Calculated properties

DFT-r2SCAN gives the Cr_i defect in beta-silicon nitride a distance from the Cr atom to its nearest neighbour, N (charge +3) of 2.30 Å and a distance from the Cr atom to its nearest neighbour, N (charge +2) of 2.33 Å.

DFT-HSE06 predicts that Cr on In's site in InAl7N8 (Cm) (an ordered alloy) has a distance from the Cr atom to its nearest neighbour, N (charge +2) of 1.78 Å, a displacement of the Cr atom from the lattice site (charge +2) of 0.04 Å, a distance from the Cr atom to its nearest neighbour, N (charge +1) of 1.85 Å, a displacement of the Cr atom from the lattice site (charge +1) of 0.04 Å, a distance from the Cr atom to its nearest neighbour, N (charge 0) of 1.94 Å and a displacement of the Cr atom from the lattice site (charge 0) of 0.05 Å.

DFT-r2SCAN gives the Cr_Al defect in monoclinic ScAl7N8 (Cm, #8) (atomically ordered alloy, substitution at the 2a Wyckoff site, 4 neighbouring N atoms, average site–N distance 1.91 Å) a distance from the Cr atom to its nearest neighbour, N (charge 0) of 1.95 Å, a displacement of the Cr atom from the lattice site (charge 0) of 0.12 Å, a distance from the Cr atom to its nearest neighbour, N (charge -1) of 2.06 Å, a displacement of the Cr atom from the lattice site (charge -1) of 0.09 Å, a distance from the Cr atom to its nearest neighbour, N (charge -2) of 2.12 Å and a displacement of the Cr atom from the lattice site (charge -2) of 0.15 Å.